Computed values

A surface Ru atom (bonded to 9 Ru, and to Cl of the adsorbate; level with the adsorbate-free surface's top heavy atom) beside intact adsorbed SiMe3Cl on adsorbate-free Ru(0001) (adsorbed at a surface density of 0.99 × 10¹⁴ per cm²) was studied in PBEsol ΔSCF on r2SCAN+rVV10 geometries (remark: its lab check passed, but had no case like this; at best metastable, as a reacted form is lower), where its Fermi-referenced Ru 3d5/2 XPS binding energy calibrated to a single measured peak equals 279.76 eV and its binding energy offset of the ruthenium 3d5/2 photoemission peak from the substrate's own peak equals -0.23 eV.

Within r²SCAN, the H-Al pair (H_i–Al_Hf) in m-HfO2 (defect charge of -2) (remark: such values missed their lab check) is found to have an initial-state ΔBE(O 1s) vs. defect-free crystal (single atom at r = 0.4 Å from defect center) of -0.75 eV, an initial-state ΔBE(O 1s) vs. defect-free crystal (single atom at r = 2.2 Å from defect center) of -0.77 eV, an initial-state ΔBE(O 1s) vs. defect-free crystal (single atom at r = 2.5 Å from defect center) of -0.74 eV, an initial-state O 1s core-level shift (CLS, binding-energy scale) from the perfect lattice for one atom in the shell 2.8 Å from the defect center, ranked 3rd of the shell's 3 site classes by decreasing value of -1.14 eV, an O 1s BE shift vs. defect-free bulk in the initial-state approximation (single atom 2.8 Å from the defect centre, 2nd highest in value of 3 environments at this distance) of -0.60 eV and an initial-state O 1s core-level binding-energy shift relative to the perfect crystal (single atom 2.8 Å from the defect center, highest value among 3 inequivalent sites at that distance) of -0.36 eV.

the reaction YO(OH)⁺(g) → YO(g) + OH⁺(g) was studied in ωB97M-V//ωB97X-D3(BJ) (remark: not checked against measurements), where its 0 K dissociation energy equals 9.66 eV.

Within HSE06 on r2SCAN geometries, a Zn atom (bonded to 4 O; 2.77 Å from the defect) at interstitial H (charge -1; as H on metal; nearest metals Ga at 1.5 Å, Ga at 2.5 Å, Zn at 2.8 Å, Ga at 3.3 Å and Ga at 3.4 Å) in low-density a-InGaZnO4 (ρ = 5.53 g/cm³) (remark: such values missed their lab check; a learned potential made the glass; usually not the lowest form at this charge; includes a lasting rearrangement of the glass) is found to have a C_Q(⁶⁷Zn) of -15.0 MHz.

Within r2SCAN-D4//ωB97X-D3(BJ), gaseous MoCl(NCMe) (name: (acetonitrile)chloromolybdenum) (remark: not checked against measurements; a ground state's spin is unsure) is found to have a vertical ionization energy of 7.37 eV, an ionization energy (adiabatic) of 6.88 eV, a VEA of 0.26 eV and an electron affinity (adiabatic) of 0.91 eV.

a neutral F atom interacting with a neutral Cl atom in vacuum (lowest-energy state found, ratio of the interatomic potential to the unscreened nuclear repulsion) was studied in scalar-relativistic r2SCAN (remark: not checked against measurements), where its screening function χ at an internuclear separation of 0.8 Å equals 0.0267, its screening function χ at an internuclear separation of 0.9 Å equals 0.0162, its screening function χ at an internuclear separation of 1 Å equals 0.00940, its screening function χ at an internuclear separation of 1.1 Å equals 0.00496, its screening function χ at an internuclear separation of 1.2 Å equals 0.00207 and its screening function χ at an internuclear separation of 1.3 Å equals 0.000208.

The vacancy-N pair (V_O–N_O) in sinoite (Si2N2O) (charge +1, atom: N with 2 Si at 1.61 Å, part of the defect) was studied in PBEsol ΔSCF on r2SCAN geometries (remark: such values missed their lab check), where its ΔBE(N 1s) vs. defect-free bulk equals -2.03 eV.

Within transition-state theory on optB88-vdW//r2SCAN+rVV10, the reaction C2H3O2* + H* → AcOH at a full inhibitor layer of acetic acid (bound by AcOH + NH2* → C2H3O2* + NH3; 4.3 per nm²) on amorphous Si3N4 with surface densities of 4.3 NH2 and 4.3 NH per nm² (lateral cell area: 1.16 nm²) (remark: r2SCAN+rVV10 missed its lab check on layers' densities and losses; a higher saddle may lie on the way; its edge-sharing tetrahedra may be unusually reactive; one patch of a glass that a learned potential made; the saddle may be that of another motion; the slab has a lower form) is found to have an Arrhenius activation energy of the forward reaction at 250 °C of 2.16 eV, a log10 of the forward rate coefficient in s⁻¹ at 250 °C of -8.3 and a log10 kr (reverse reaction, kr in s⁻¹) at 250 °C of 10.4.

the sublimation 1/2 Ga2(C8H15N2)2(Me)4(s) → GaC10H21N2(g) (C8H15N2 has SMILES CC(C)(C)N=C1CCC[N-]1) (molecular crystal, P21/c symmetry, primitive-cell Z = 4, hypothetical structure with the Al analogue as template) was studied in rev-vdW-DF2 (remark: this method missed its lab check on differences between like compounds; this functional's sublimation energies depend on the pseudopotentials), where its static-lattice sublimation energy equals 110.6 kJ/mol and its estimated sublimation enthalpy ΔH_sub at 298 K (static ΔE_sub − 2RT) equals 105.6 kJ/mol.

Within LAK on r2SCAN geometries, a Ga atom (bonded to 4 O; 3.41 Å from the defect) at an O vacancy holding one H (charge -1; as H on metal; the missing O was bonded to 3 Ga; nearest metals Ga at 1.6 Å, Ga at 1.8 Å, Ga at 2.1 Å, Ga at 3.4 Å and Ga at 3.6 Å) in non-crystalline In–Ga–Zn oxide with [In]:[Ga]:[Zn] = 1:3:2 (remark: such values missed their lab check; a learned potential made the glass; metals trap two of the electrons, and in HSE06 such forms are almost never as stable as charge +1) is found to have a gallium-71 quadrupolar coupling C_Q of 32.4 MHz.

the reaction CO* → C* + O* on Ni/Si-terminated NiSi(111) precovered with 13.0 Si per nm² (simulation cell of 1.16 nm² in the surface plane) was studied in RPBE//rev-vdW-DF2 (remark: the surface itself rearranges), where its Ea,rev (from separately adsorbed products) equals 1.94 eV and its apparent activation barrier, referenced to the gas-phase reactant equals 1.11 eV.

an MFM capacitor at 0 V (ferroelectric: tetragonal P4mm BaTiO3 (001), both electrodes: Ir (001)) (16 cation planes thick, ending in TiO2 below and BaO above, fcc Ir strained to fit the film, abrupt single-domain model, polarized toward the top interface, planes counted from the interface that the polarization points away from) was studied in r2SCAN+rVV10 (remark: not checked against measurements), where its average atoms-in-molecules (AIM) charge per cation in cation layer 13 equals 2.28 e, its average atoms-in-molecules (AIM) charge per cation in cation layer 14 equals 1.57 e, its average atoms-in-molecules (AIM) charge per cation in cation layer 15 equals 2.27 e and its average atoms-in-molecules (AIM) charge per cation in cation layer 16 equals 1.54 e.

Within HSE06, Nb,N-codoped monoclinic HfO2 (P21/c) with Nb on 6.25% of cation sites and N on 3.12% of anion sites (0 GPa, Hf30Nb2O62N2 quasirandom supercell, single configuration) is found to have an orientationally averaged static dielectric constant, clamped cell of 18.0, a smallest principal component of the clamped static dielectric tensor of 14.6, a middle eigenvalue of the static dielectric tensor at fixed strain of 19.1 and a highest principal static k value at fixed strain of 20.3.

Ta substituting for Al in wurtzite AlN (1×10^20 uncharged defects per cm³, each with 2 unpaired electrons, mean over directions) was studied in PBEsol (partly with r2SCAN force constants) + T-matrix and Boltzmann transport (remark: the same calculation in r2SCAN missed its lab check; leaves out scattering by the defect's spin or reorientation), where its κL (300 K, boundary MFP 20 nm) equals 26.5 W/m-K, its κL (300 K, boundary MFP 100 nm) equals 49.9 W/m-K and its κL (300 K, boundary MFP 1000 nm) equals 69.5 W/m-K.

Within transition-state theory on r2SCAN+rVV10, the reaction MoOCl4 → MoOCl3* + Cl* at a full inhibitor layer of acetylacetone (enol) (bound by Hacac → C5H7O2* + ½ H2; 3.4 per nm²) on clean (100) surface of TiN (surface cell area 1.78 nm², p = 10 Pa) (remark: not checked against measurements; a product has no bond to the surface, and might desorb; each molecule is taken to wait as the bound ion; its electronic state is in doubt; with estimated vibrations) is found to have a log10 kr (reverse reaction, kr in s⁻¹) at 400 °C of 4.0.

Within ωB97M-V//PBE0-D3(BJ), the gas-phase reaction Rh(hfac)3 + H2 → RhH(hfac)2 + Hhfac (hfac: hexafluoroacetylacetonato) (remark: not checked against measurements; oxidative addition wasn't searched) is found to have a HTS − ΣH(separated reactants) at 298 K, one step of 149.4 kJ/mol, a Δ‡G (one step, 298 K, 1 bar, from separated reactants) of 175 kJ/mol, a Δ‡G (one step, 500 K, 1 bar, from separated reactants) of 194 kJ/mol and a Δ‡G (one step, 700 K, 1 bar, from separated reactants) of 213 kJ/mol.